Simulation summary

Within r²SCAN, neutral Va_{W} in hexagonal WN (space group P-6m2, hexagonal) (36-atom cell) is found to have an avg. 1NN radial relaxation around the defect (+ outward, − inward) of 0.051 Å and a maximum host-atom displacement Δr_max of 0.157 Å.

Within GGA-PBEsol, neutral Ni_{Pt} in L12-ordered NiPt3 (32-atom cell) is found to have an avg. 1NN radial relaxation around the defect (+ outward, − inward) of -0.036 Å and a maximum host-atom displacement Δr_max of 0.045 Å.

Within PBE+D3(BJ), neutral Va_{Se} (site 1 of 3) in trigonal InGa3Se3S (space group P3m1, trigonal) (32-atom cell) is found to have an avg. 1NN radial relaxation around the defect (+ outward, − inward) of -0.182 Å and a maximum host-atom displacement Δr_max of 0.186 Å.

Within GGA-PBEsol, neutral Cr_{Hf} (next to 3 C and 3 N) in trigonal CrHf2CN2 (space group P3m1, trigonal) (24-atom cell) (remark: doubtful) is found to have an avg. 1NN radial relaxation around the defect (+ outward, − inward) of -0.019 Å and a maximum host-atom displacement Δr_max of 0.060 Å.

Neutral Va_{Hf} in monoclinic ordered Hf0.5Ti0.5O2 (space group C2/m, monoclinic) (36-atom cell) was studied in GGA-PBEsol, where its avg. 1NN radial relaxation around the defect (+ outward, − inward) equals 0.172 Å and its maximum host-atom displacement Δr_max equals 0.516 Å.

Within GGA-PBEsol, neutral In_{Sc} in tetragonal ordered Sc0.25In0.75N (space group P4/mmm, tetragonal) (under -3% of biaxial strain in the (001) plane, 32-atom cell) is found to have an avg. 1NN radial relaxation around the defect (+ outward, − inward) of 0.035 Å and a maximum host-atom displacement Δr_max of 0.052 Å.

Within GGA-PBE, neutral Va_{La} in orthorhombic LaSb2 (space group Cmce, orthorhombic) (24-atom cell) is found to have an avg. 1NN radial relaxation around the defect (+ outward, − inward) of -0.010 Å and a maximum host-atom displacement Δr_max of 0.953 Å.

Neutral Va_{La} (site 3 of 3) in rhombohedral La5YO9 (space group R3, rhombohedral) (30-atom cell) was studied in GGA-PBEsol, where its avg. 1NN radial relaxation around the defect (+ outward, − inward) equals 0.158 Å and its maximum host-atom displacement Δr_max equals 0.264 Å.

Within r²SCAN, neutral Ge_{Si} in tetragonal Ge2SiN4 (space group I-42d, tetragonal) (28-atom cell) is found to have an avg. 1NN radial relaxation around the defect (+ outward, − inward) of 0.092 Å and a maximum host-atom displacement Δr_max of 0.094 Å.

Within GGA-PBE, a neutral Na-on-Al antisite in alpha-NaAlO2 (space group R-3m) (under +1.2% of biaxial strain in the (0001) plane (on the ordered crystal's own axes), 28-atom cell) is found to have an avg. 1NN radial relaxation around the defect (+ outward, − inward) of 0.217 Å and a maximum host-atom displacement Δr_max of 0.227 Å.

Neutral Hf_{Sn} (site 2 of 2) in orthorhombic HfSn2GeO8 (space group Cmm2, orthorhombic) (24-atom cell) was studied in LDA, where its avg. 1NN radial relaxation around the defect (+ outward, − inward) equals 0.002 Å and its maximum host-atom displacement Δr_max equals 0.013 Å.

Neutral Va_{W} (site 1 of 2) in orthorhombic W2MoReS8 (space group Pmm2, orthorhombic) (24-atom cell) was studied in PBE+D3(BJ), where its avg. 1NN radial relaxation around the defect (+ outward, − inward) equals -0.023 Å and its maximum host-atom displacement Δr_max equals 0.089 Å.

Within r²SCAN, neutral Va_{C} (next to 6 Zr) in cubic ordered Zr0.75Ti0.25C (space group Pm-3m, cubic) (32-atom cell) is found to have an avg. 1NN radial relaxation around the defect (+ outward, − inward) of 0.065 Å and a maximum host-atom displacement Δr_max of 0.065 Å.

Within GGA-PBEsol, neutral Va_{P} (site 2 of 6) in rhombohedral ordered AlP0.75As0.25 (space group R3m, rhombohedral) (48-atom cell) is found to have an avg. 1NN radial relaxation around the defect (+ outward, − inward) of -0.230 Å and a maximum host-atom displacement Δr_max of 0.410 Å.

Within GGA-PBEsol, neutral W_{Ta} in tetragonal TaWAl6 (space group P4/mmm, tetragonal) (32-atom cell) is found to have an avg. 1NN radial relaxation around the defect (+ outward, − inward) of -0.006 Å.

Neutral Va_{Zn} in rock-salt ZnO (space group Fm-3m, cubic) (54-atom cell) was studied in GGA-PBEsol, where its avg. 1NN radial relaxation around the defect (+ outward, − inward) equals 0.132 Å and its maximum host-atom displacement Δr_max equals 0.132 Å.

Neutral Va_{Mg} (site 2 of 2) in monoclinic Mg2CdZn2O5 (space group Cm, monoclinic) (30-atom cell) was studied in r²SCAN, where its avg. 1NN radial relaxation around the defect (+ outward, − inward) equals 0.222 Å and its maximum host-atom displacement Δr_max equals 0.259 Å.

A neutral Sb-on-In antisite (next to 4 As) in In3As2Sb (space group P3m1) (24-atom cell) was studied in r²SCAN, where its avg. 1NN radial relaxation around the defect (+ outward, − inward) equals 0.073 Å and its maximum host-atom displacement Δr_max equals 0.117 Å.

Within GGA-PBE, neutral Va_{Nb} in trigonal HfNbN2 (space group P3m1, trigonal) (36-atom cell) is found to have an avg. 1NN radial relaxation around the defect (+ outward, − inward) of 0.111 Å and a maximum host-atom displacement Δr_max of 0.129 Å.

A neutral B-on-P antisite in B3NP2 (space group Imm2) (30-atom cell) was studied in r²SCAN, where its avg. 1NN radial relaxation around the defect (+ outward, − inward) equals -0.121 Å and its maximum host-atom displacement Δr_max equals 0.193 Å.

Within GGA-PBEsol, neutral Va_{Si} (4-fold site) in rhombohedral OsSi (space group R3, rhombohedral) (under +1% of biaxial strain in the (111) plane, 32-atom cell) is found to have an avg. 1NN radial relaxation around the defect (+ outward, − inward) of -0.031 Å and a maximum host-atom displacement Δr_max of 0.116 Å.

Within GGA-PBEsol, neutral Va_{O} in tetragonal CsO2 (space group I4/mmm, tetragonal) (under -2% of biaxial strain in the (001) plane, 24-atom cell) is found to have an avg. 1NN radial relaxation around the defect (+ outward, − inward) of -0.634 Å and a maximum host-atom displacement Δr_max of 0.634 Å.

Within GGA-PBE, a neutral O vacancy in IrO2 (space group P42/mnm) (24-atom cell) is found to have an avg. 1NN radial relaxation around the defect (+ outward, − inward) of -0.131 Å and a maximum host-atom displacement Δr_max of 0.209 Å.

A neutral Te-on-In antisite in InGaTe2 (space group R-3m) (28-atom cell) was studied in r²SCAN, where its avg. 1NN radial relaxation around the defect (+ outward, − inward) equals 0.084 Å and its maximum host-atom displacement Δr_max equals 0.088 Å.

Within GGA-PBEsol, a neutral Mg-on-Ga antisite in spinel MgGa2O4 (space group Fd-3m) (28-atom cell) is found to have an avg. 1NN radial relaxation around the defect (+ outward, − inward) of 0.065 Å and a maximum host-atom displacement Δr_max of 0.080 Å.

Within PBE+D3(BJ), neutral Va_{Ga} in trigonal ordered In0.75Ga0.25Se (space group P3m1, trigonal) (32-atom cell) is found to have an avg. 1NN radial relaxation around the defect (+ outward, − inward) of -0.524 Å and a maximum host-atom displacement Δr_max of 1.165 Å.

Neutral Mo_{W} (next to 3 Mo, 1 Ta and 4 W) in rhombohedral TaW6Mo (space group R-3m, rhombohedral) (32-atom cell) was studied in r²SCAN, where its avg. 1NN radial relaxation around the defect (+ outward, − inward) equals -0.002 Å and its maximum host-atom displacement Δr_max equals 0.006 Å.

Within GGA-PBE, neutral Al_{Sb} in monoclinic Al3As2Sb (space group Cm, monoclinic) (30-atom cell) is found to have an avg. 1NN radial relaxation around the defect (+ outward, − inward) of -0.099 Å and a maximum host-atom displacement Δr_max of 0.386 Å.

Neutral Va_{Ge} (next to 2 Ge and 6 Pt) in monoclinic ordered PtGe0.375Si0.625 (space group Pm, monoclinic) (32-atom cell) was studied in r²SCAN, where its avg. 1NN radial relaxation around the defect (+ outward, − inward) equals -0.025 Å and its maximum host-atom displacement Δr_max equals 0.187 Å.

Neutral Va_{Se} (site 5 of 5) in monoclinic Cd6SSe5 (space group Cm, monoclinic) (24-atom cell) was studied in r²SCAN, where its avg. 1NN radial relaxation around the defect (+ outward, − inward) equals -0.224 Å and its maximum host-atom displacement Δr_max equals 0.931 Å.

Neutral Va_{Si} (site 4 of 4) in rhombohedral PbSi4C5 (space group R3m, rhombohedral) (30-atom cell) was studied in GGA-PBE, where its avg. 1NN radial relaxation around the defect (+ outward, − inward) equals 0.273 Å and its maximum host-atom displacement Δr_max equals 0.315 Å.

Within r²SCAN, neutral Mg_{Si} in chalcopyrite MgSiAs2 (space group I-42d, tetragonal) (32-atom cell) is found to have an avg. 1NN radial relaxation around the defect (+ outward, − inward) of 0.200 Å and a maximum host-atom displacement Δr_max of 0.209 Å.